Simulation summary

| Compound | Space group | Theory | Result |
|---|---|---|---|
| tetragonal Zr5Ge2Te | I4/mcm, No. 140 | r2SCAN meta-GGA | mean atoms-in-molecules (AIM) basin volume for Zr 17.6 Å^3; mean atoms-in-molecules (AIM) basin volume for Ge 22.9 Å^3; mean atoms-in-molecules (AIM) basin volume for Te 30.3 Å^3 |
| Co4GaGe3 | R3 | r2SCAN meta-GGA | Co 3d orbital occupancy per atom 8.0; band center ε_3d − EF of occupied Co states -2.29 eV; Ga 4s orbital occupancy per atom 1.2; band center ε_4s − EF of occupied Ga states -7.47 eV; Ga 4p orbital occupancy per atom 2.3; band center ε_4p − EF of occupied Ga states -4.94 eV |